First-principles data

Q: What does RPBE//rev-vdW-DF2 give for the HI adsorbate on ruthenium (0001) with ethylbenzene preadsorbed at an areal density of 1.3 nm⁻² (1.59 nm² cell, PhEt: ethylbenzene) (remark: the same calculation in rev-vdW-DF2 missed its lab check on clean surfaces; an adsorbed state may be short-lived; the clean surface's cell may differ in width)?
A: The adsorption energy penalty vs. the clean surface (positive = weaker binding) is 0.16 eV.

Q: What does optB88-vdW//rev-vdW-DF2 give for BH3 adsorbed on the Ir(111) surface with 1.9 preadsorbed acetylacetonate ligands per nm² (1.61 nm² cell, acac: acetylacetonate) (remark: the same calculation in rev-vdW-DF2 missed its lab check on clean surfaces; the clean surface's cell may differ in width)?
A: The adsorption energy penalty vs. the clean surface (positive = weaker binding) is 0.10 eV.

Q: What does RPBE//rev-vdW-DF2 give for MoO2Br2 on Mo(321) with 10.8 preadsorbed O atoms per nm² (surface cell area 1.11 nm²) (remark: the same calculation in rev-vdW-DF2 missed its lab check on clean surfaces; the layer rearranges into a higher form than its reference, and a lower one may exist; an adsorbed state may be short-lived; it may split as it lands)?
A: The adsorption energy penalty vs. the clean surface (positive = weaker binding) is 3.35 eV.

Q: What does rev-vdW-DF2 give for Si3H8/Si-terminated TaSi2(10-12) with an F precoverage of 15.7 nm⁻² (surface cell area 1.53 nm²) (remark: this method missed its lab check on clean surfaces; the surface itself rearranges; the layer rearranges into a lower form than its reference; an adsorbed state may be short-lived; it may split as it lands; the layer has a lower arrangement that the search missed; the search may have missed a lower arrangement of the layer; may include a further rebuilding of the surface; the clean surface was searched harder than the layer; it binds differently on the clean surface)?
A: The adsorption energy penalty vs. the clean surface (positive = weaker binding) is 0.70 eV.

Task: estimate the RPBE//rev-vdW-DF2 result for Rh(CH2CHCH2)3 on Rh(111) with 3.8 preadsorbed I atoms per nm² (surface cell area 1.57 nm²) (remark: the same calculation in rev-vdW-DF2 missed its lab check on clean surfaces; it may split as it lands; it binds differently on the clean surface).
Answer: adsorption energy penalty vs. the clean surface (positive = weaker binding) 0.29 eV

Task: estimate the rev-vdW-DF2 result for CH3 adsorbed on the Cp-precovered, Co/Si-terminated CoSi(100) surface (1.9 Cp/nm²) (surface cell area 1.56 nm²) (remark: this method missed its lab check on clean surfaces; the clean surface's cell may differ in width).
Answer: adsorption energy penalty vs. the clean surface (positive = weaker binding) 0.06 eV

Q: What does rev-vdW-DF2 give for SiH3Cl on NiSi(111) (Ni/Si termination) precovered by 1,4-diisopropyl-1,4-diazabutadiene at 0.6 per nm² (1.54 nm² cell, iPr-dad: 1,4-diisopropyl-1,4-diazabutadiene) (remark: this method missed its lab check on clean surfaces; an adsorbed state may be short-lived; the clean surface's cell may differ in width)?
A: The adsorption energy penalty vs. the clean surface (positive = weaker binding) is -0.03 eV.

Q: What does optB88-vdW//rev-vdW-DF2 give for atomic H adsorbed on Al/Sc-terminated Al3Sc(111) precovered with 2.5 acac per nm² (2.03 nm² cell, acac: acetylacetonate) (remark: the same calculation in rev-vdW-DF2 missed its lab check on clean surfaces; the clean surface's cell may differ in width)?
A: The adsorption energy penalty vs. the clean surface (positive = weaker binding) is 0.12 eV.

Q: What does rev-vdW-DF2 give for AlI3(ads) on (Al,Ir)-terminated IrAl(110) with CH2CHCH2(ads) already present at 2.9 nm⁻² (surface cell area 1.02 nm²) (remark: this method missed its lab check on clean surfaces; it may split as it lands)?
A: The adsorption energy penalty vs. the clean surface (positive = weaker binding) is 0.69 eV.

Q: What does RPBE//rev-vdW-DF2 give for Ni(CO)4/Si-terminated NiSi2(111) with an Ni precoverage of 15.6 nm⁻² (surface cell area 1.15 nm²) (remark: the same calculation in rev-vdW-DF2 missed its lab check on clean surfaces; an adsorbed state may be short-lived; it may split as it lands; it binds differently on the clean surface)?
A: The adsorption energy penalty vs. the clean surface (positive = weaker binding) is -0.12 eV.

Task: estimate the optB88-vdW//rev-vdW-DF2 result for MoO2Br2 adsorbate on tetragonal MoSi2(112) (Si termination) precovered with N(CH3)2 at 4.0 nm⁻² (surface cell area 1.24 nm²) (remark: the same calculation in rev-vdW-DF2 missed its lab check on clean surfaces; the surface itself rearranges; an adsorbed state may be short-lived).
Answer: adsorption energy penalty vs. the clean surface (positive = weaker binding) 0.38 eV

Task: estimate the optB88-vdW//rev-vdW-DF2 result for SiH2I2 adsorbed on Ru/Si-terminated CsCl-type RuSi(110) precovered with 14.4 Si per nm² (surface cell area 0.97 nm²) (remark: the same calculation in rev-vdW-DF2 missed its lab check on clean surfaces; it may split as it lands; it binds differently on the clean surface).
Answer: adsorption energy penalty vs. the clean surface (positive = weaker binding) 1.07 eV

Q: What does rev-vdW-DF2 give for SiH4/RhSi(011) (MnP-type, b < a < c setting, Si-terminated) with 10.1 F/nm² preadsorbed (surface cell area 1.58 nm²) (remark: this method missed its lab check on clean surfaces; the surface itself rearranges; the layer rearranges into a lower form than its reference; an adsorbed state may be short-lived; it may split as it lands; may include a further rebuilding of the surface; it binds differently on the clean surface)?
A: The adsorption energy penalty vs. the clean surface (positive = weaker binding) is -0.14 eV.

Task: estimate the rev-vdW-DF2 result for Pt(CH3)3Cp adsorbed on Si-terminated PtSi(011) (axes b < a < c) precovered with 5.7 Cl per nm² (surface cell area 1.58 nm²) (remark: this method missed its lab check on clean surfaces; it binds differently on the clean surface).
Answer: adsorption energy penalty vs. the clean surface (positive = weaker binding) 0.40 eV

Task: estimate the optB88-vdW//rev-vdW-DF2 result for CH3 adsorbed on Si-terminated CoSi2(111) precovered with 2.7 Me-amd per nm² (1.49 nm² cell, Me-amd: N,N'-dimethylacetamidinate) (remark: the same calculation in rev-vdW-DF2 missed its lab check on clean surfaces; the layer has a lower arrangement that the search missed; the clean surface's cell may differ in width).
Answer: adsorption energy penalty vs. the clean surface (positive = weaker binding) -0.29 eV

Task: estimate the r2SCAN+rVV10//rev-vdW-DF2 result for Ni(CH2CHCH2)Cp adsorbed on Ni-terminated δ-Ni2Si(100) (axes b < a < c) precovered with 7.6 H per nm² (surface cell area 1.05 nm²) (remark: the same calculation in rev-vdW-DF2 missed its lab check on clean surfaces; it binds differently on the clean surface).
Answer: adsorption energy penalty vs. the clean surface (positive = weaker binding) 1.30 eV

Task: estimate the RPBE//rev-vdW-DF2 result for SiHI2/Si-terminated NbSi2(10-12) with an Cl precoverage of 9.1 nm⁻² (surface cell area 1.53 nm²) (remark: the same calculation in rev-vdW-DF2 missed its lab check on clean surfaces; the surface itself rearranges; the layer rearranges into a higher form than its reference, and a lower one may exist; an adsorbed state may be short-lived; the layer has a lower arrangement that the search missed; the search may have missed a lower arrangement of the layer; may include a further rebuilding of the surface).
Answer: adsorption energy penalty vs. the clean surface (positive = weaker binding) 1.44 eV

Task: estimate the rev-vdW-DF2 result for Al(CH3)3 adsorbed on Al-terminated Al3Ti(110) precovered with 6.4 I per nm² (1.4 nm² cell) (remark: this method missed its lab check on clean surfaces; an adsorbed state may be short-lived; the layer has a lower arrangement that the search missed; it binds differently on the clean surface).
Answer: adsorption energy penalty vs. the clean surface (positive = weaker binding) 0.43 eV

Task: estimate the rev-vdW-DF2 result for Cu(P(CH3)3)(acac) adsorbed on Al-terminated θ-CuAl2(001) precovered with 5.5 C2H5 per nm² (1.83 nm² cell, acac: acetylacetonate) (remark: this method missed its lab check on clean surfaces; the surface itself rearranges; an adsorbed state may be short-lived; it may split as it lands; a bond is so stretched that an adsorbate may be little more than its pieces; the clean surface was searched harder than the layer; it binds differently on the clean surface).
Answer: adsorption energy penalty vs. the clean surface (positive = weaker binding) 2.92 eV

Q: What does rev-vdW-DF2 give for SiH4 on Si-terminated Mo3Si(110) with 8.9 preadsorbed Si atoms per nm² (surface cell area 1.35 nm²) (remark: this method missed its lab check on clean surfaces; it binds differently on the clean surface)?
A: The adsorption energy penalty vs. the clean surface (positive = weaker binding) is 1.11 eV.

Q: What does optB88-vdW//rev-vdW-DF2 give for Ti(C6H6)2 on Si-terminated C54 TiSi2(111) with a preadsorbed chlorine density of 8.8 × 10¹⁴ atoms/cm² (surface cell area 1.82 nm²) (remark: the same calculation in rev-vdW-DF2 missed its lab check on clean surfaces; the surface itself rearranges; an adsorbed state may be short-lived; the layer has a lower arrangement that the search missed; may include a further rebuilding of the surface; it binds differently on the clean surface)?
A: The adsorption energy penalty vs. the clean surface (positive = weaker binding) is -0.53 eV.

Q: What does rev-vdW-DF2 give for atomic H adsorbed on Al-terminated RuAl(100) precovered with 3.1 (Cp) per nm² (surface cell area 1.61 nm²) (remark: this method missed its lab check on clean surfaces; the clean surface's cell may differ in width)?
A: The adsorption energy penalty vs. the clean surface (positive = weaker binding) is -0.11 eV.